Calculated properties

TlSe-type TlInS2 (space group I4/mcm) was studied in DFT (PBEsol), where its bulk modulus B_0 equals 33 GPa.

CuCo3Au3In3 (space group P3m1) was studied in DFT (PBEsol), where its volume per atom equals 16.6 Å^3/atom.

NaZnCoH6 (space group P312) was studied in RPA@r²SCAN (remark: doubtful: it includes the strain energy of another functional's geometry), where its ΔH_f equals -0.06 eV per atom.

Within PET-OMat-S (machine-learned potential), Mn3Co4Ni5 (space group Pmm2) is found to have a ΔH_f of -0.03 eV per atom.

Ti2Co4ZnAl (space group P4/mmm) was studied in MACE-MPA-0 (machine-learned potential), where its bulk modulus B_0 equals 178 GPa.

Zn3Al2O6 (space group R3m) was studied in DFT-LDA (remark: doubtful: it includes the strain energy of another functional's geometry), where its ΔH_f equals -2.36 eV per atom.

L21 GdAg2In (+4.5% shear strain between [110] and [001]) was studied in DFT (PBEsol), where its DOS within ~0.2 eV of E_F equals 0.417 states/eV per atom, its mean Fermi velocity ⟨v_F⟩ equals 6.130 10⁵ m/s, its spin polarization P close to the Fermi level equals -23.55 %, its maximum site-projected spin moment equals 7.013 μ_B, its strain-induced change in total energy equals 5.727 meV per atom and its shearing stress (τ) equals 1.954 GPa.

Within PET-OMat-S (machine-learned potential), VPd4Au3 (space group Fmmm) (-2% biaxial strain in the (001) plane) is found to have a volume per atom of 15.8 Å^3/atom.